Al2CS (space group I-42d), temperature: 300, mass of: C, mass: 32.0
functional: Boltzmann equation in the hybrid HSE06, with C's mass set to 32
off-diagonal share of the phonon thermal conductivity at 300 K in an HSE06 BTE calculation with the mass of one atomic species changed: 0.64 %
four-phonon scattering fraction for heat-carrying phonons at 300 K (BTE, HSE06, one element's mass changed): 4.6 %
median mean free path for heat conduction at 300 K from the phonon Boltzmann equation with HSE06 and a modified mass for one element: 107.0 nm
κ_lat(300 K) along the a axis from the BTE with HSE06 force constants and mass substitution on one element: 53.46 W m-1 K-1
BTE-calculated LTC along the b axis at 300 K using the HSE06 hybrid functional with one element assigned a different mass: 53.46 W m-1 K-1
κ_ph parallel to c at 300 K from the Peierls–Boltzmann equation at the HSE06 level, with one element assigned a different mass: 61.90 W m-1 K-1

Sc3Pd5 (space group Cmmm)
functional: r2SCAN
mass density: 8.26 g/cm^3
energy above the convex hull of competing phases: 22 meV per atom
atomization energy per atom: 4.97 eV per atom
N(E_F): 0.51 per eV per atom

Sc2GeTe4 (space group C2/m)
functional: HSE06
κ_ph(300 K) along a from HSE06 Boltzmann transport calculations: 0.78 W m-1 K-1
HSE06 phonon thermal conductivity in the b direction at 300 K from Boltzmann transport theory: 1.04 W m-1 K-1
phonon thermal conductivity along c at 300 K from Boltzmann transport calculations with the HSE06 hybrid functional: 0.84 W m-1 K-1
thermal-conductivity-weighted median phonon mean free path at 300 K from HSE06 BTE calculations: 7.9 nm
average isotopically pure lattice thermal conductivity at 300 K (BTE, HSE06): 0.89 W m-1 K-1
relative weight of four-phonon processes in the scattering of heat-conducting phonons at 300 K with the HSE06 hybrid functional: 16.25 %

Ag2CdSiS4 (space group I-4), temperature: 300
functional: r2SCAN
κ_ph ∥ c (300 K, BTE, r2SCAN): 0.43 W m-1 K-1

Cr3AlC2 MAX phase
functional: PBEsol
magnetization M: 0.20 μB/atom

Li8PdO6 (space group R-3)
functional: r2SCAN
r2SCAN phonon thermal conductivity in the a direction at 300 K from Boltzmann transport theory: 4.74 W m-1 K-1
BTE-calculated b-direction phonon thermal conductivity κ_ph at 300 K in r2SCAN: 4.74 W m-1 K-1
κ_ph ∥ c (300 K, BTE, r2SCAN): 5.71 W m-1 K-1
r2SCAN BTE mean free path Λ_50 at 50% thermal conductivity accumulation at 300 K: 24.0 nm
average LTC at 300 K excluding isotope scattering, from r2SCAN Boltzmann transport calculations: 5.10 W m-1 K-1
r2SCAN BTE 4ph share of heat-carrying phonon scattering at T = 300 K: 13.3 %

Nb2CoGa3 (space group P63/mmc)
functional: r2SCAN
mass density: 8.63 g/cm^3
energy above the convex hull of competing phases: -11 meV per atom
atomization energy per atom: 4.74 eV per atom
N(E_F): 0.44 per eV per atom

Sr2Mg2Sb3 (space group C2/m)
functional: HSE06
calculated E_gap: 0.78 eV

Cu2HgGeSe2S2 (space group C2)
functional: r2SCAN
magnetization M: 0.00 μB/atom

ZnAl2GeN4 (space group I-42m), (103) surface
functional: r2SCAN
surface energy per unit area: 2.66 J/m2

Er3Pd8Sb4 (space group Fm-3m), (100) surface plane
functional: r2SCAN
surface energy per unit area: 1.08 J/m2

Y6WO12 (space group R-3)
functional: BSE on r2SCAN
oxygen K-edge XANES linear dichroic signal: 0.73 Mb
BSE core-exciton binding energy of the first O K-edge peak: -1.0 eV